{"compound": "Cd3HfRh8", "space_group": "P3m1", "method": "DFT-PBEsol", "B0 [GPa]": 201}
{"compound": "La2CoAlO6", "space_group": "R-3", "method": "DFT-PBEsol", "B0 [GPa]": 198}
{"compound": "Rh4CoSi2", "space_group": "R-3m", "method": "DFT-r2SCAN", "B0 [GPa]": 228}
{"compound": "LuInSn2", "space_group": "P4/nmm", "method": "DFT-PBEsol", "B0 [GPa]": 65}
{"compound": "Bi2O5", "space_group": "C2/c", "method": "MACE-MPA-0 (machine-learned potential)", "B0 [GPa]": 71}
{"compound": "BaHgZn2", "space_group": "R3m", "method": "PET-MAD-S 1.6 (machine-learned potential)", "B0 [GPa]": 40}
{"compound": "BaLuTe2Cl", "space_group": "P4/mmm", "method": "DFT-PBEsol", "B0 [GPa]": 43}
{"compound": "TaW2Co", "space_group": "Fm-3m", "method": "PET-OMat-S (machine-learned potential)", "remark": "not the ground state", "B0 [GPa]": 222}